crystal & space group & case & theory & remark & density of states N(E) averaged over approximately E$_F$ ± 0.4 eV [states/eV per atom] \\
\hline
rhombohedral Al$_3$PtTa$_2$ & R$\bar{3}$m & V$_{Pt}^{×}$, 24 atoms per supercell & SCAN & - & 0.480 \\
monoclinic Hf$_4$In$_2$ScN$_7$ & C2/m & V$_{N}^{×}$ (next to 6 Hf), 28 atoms per supercell & DFT (PBEsol) & - & 0.280 \\
rhombohedral AlGa$_2$Pt$_4$Y & R$\bar{3}$m & - & DFT (PBEsol) & - & 0.291 \\
CaCu2Sb2O4Se2 & P-1 & - & BEEF-vdW & - & 0.375 \\
orthorhombic PtCoRuV & Pmmm & Pt$_{V}^{×}$, 32 atoms per supercell & r²SCAN+SOC & - & 0.867 \\
trigonal ordered In$_{0.75}$Al$_{0.25}$As$_{0.25}$Sb$_{0.75}$ & P3m1 & Si$_{As}$, substituted fraction x = 1/4 & BEEF-vdW & - & 0.186 \\
monoclinic Mo$_3$NbS$_3$Se$_5$ & Cm & N$_{S}$ (next to 2 Mo and 1 Nb), substituted fraction x = 1/6 & DFT (LDA) & doubtful: the average over energy may be far from the value at the Fermi level itself, and can even change the other way & 0.344 \\
W2MoN3 & P1 & neutral W vacancy (site 3 of 3), 36-atom cell & DFT (r2SCAN) & - & 0.450 \\